Calculated properties

Crystal  Symmetry  Case  Method  Remark  Result
tetragonal ScCaSe2  P4/mmm  -  SCAN+rVV10  -  density of states within about 0.2 eV of the Fermi level 0.416 states/eV per atom; mean Fermi velocity 5.646 10⁵ m/s
trigonal MoTa2Se4Te2  P3m1  -3.6% uniaxial deformation along [11-20], cell otherwise fixed  HSE06  -  density of states within about 0.2 eV of the Fermi level 0.502 states/eV per atom
rhombohedral MnCr3Hf2  R-3m  uniaxial strain ∥ [11-20]: +1.2%  PET-OMat-S (machine-learned potential)  -  energy relative to the unstrained cell 1.036 meV/atom; uniaxial stress, positive in tension 1.956 GPa
triclinic AgCuS4O10  P-1  lattice parameters set to CuAgSe4O10 values  rVV10  without LO-TO splitting  highest zone-center phonon 1005 cm-1
orthorhombic Al3GaSb3As  Pmm2  (100)-plane biaxial strain: -0.75%  HSE06  -  lowest optical phonon at the zone centre (negative if imaginary) 64.41 cm⁻¹
Al3GaO6  Pc  +2% uniaxial strain along [010], other dimensions held  PET-OMat-S (machine-learned potential)  -  energy relative to the unstrained cell 4.321 meV/atom; uniaxial stress, positive in tension 7.539 GPa
hexagonal Pd3Ir3Ge2Si  P-6  -  PET-OMAD-S (machine-learned potential)  -  volume 14.5 Å³/atom
cubic Ru2ZrSi  Fm-3m  at p = 6 GPa  PET-MAD-S 1.6 (machine-learned potential)  -  mean lattice thermal conductivity at 300 K 24.83 W/(m K); mean lattice thermal conductivity at 300 K with a single isotope of each element 28.42 W/(m K)
infinite-layer CuCaO2  -  uniaxial strain ∥ [110]: -1.5%  rMS-RPBEl  -  density of states within about 0.2 eV of the Fermi level 0.172 states/eV per atom; mean Fermi velocity 6.901 10⁵ m/s; energy relative to the unstrained cell 2.947 meV/atom; uniaxial stress, positive in tension -4.637 GPa
monoclinic PtSnS2Se2  C2/m  -  r²SCAN  doubtful: it includes the strain energy of another functional's geometry  formation energy -0.45 eV/atom
hexagonal SiGe  P-6m2  -  CHGNet 0.3.0 (machine-learned potential)  -  volume 22.2 Å³/atom
tetragonal SnSrBa2O  P4/mmm  -  PBEsol  doubtful: the cell and its end members may not have kept one structure  energy of mixing from Ba3SnO and Sr3SnO in the Pm-3m structure 18.39 meV/atom
orthorhombic Pd3Nb3Ti3Zr2Hf  Cmm2  -  optPBE-vdW  -  volume 18.1 Å³/atom
monoclinic ZnCd3Se3Te  Pm  (010)-plane biaxial strain: -1.6%  HSE06  -  lattice constant a 6.978 Å; lattice constant b 4.420 Å; lattice constant c 7.395 Å; density 5.585 g/cm³; mean distance to the nearest neighbour 2.575 Å; shortest distance from Cd to its first shell of neighbours 2.642 Å
tetragonal CdAg2GeS4  I-4  -  HSE06  without LO-TO splitting  highest zone-center phonon 376 cm-1
rhombohedral Sc3InSeTe5  R3m  -  rVV10  -  formation energy -0.96 eV/atom